Computed values

Formula; Functional; Remark; Distance to the closest Cu atom at the transition state for the easiest surface hop [Å]; Vertical distance above the clean surface's outermost atom at the saddle of the minimum-barrier hop [Å]; q_Bader at the saddle point of the easiest hop [e]; Absolute value of the Hirshfeld-projected spin moment on the adatom, easiest-hop TS [Bohr magnetons]
single Ru adatom on the Cu(111) surface alloy with 25 at.% Ta in the outermost layer; r2SCAN+rVV10; the added element's arrangement is assumed; 2.33; 1.49; -0.45; 1.13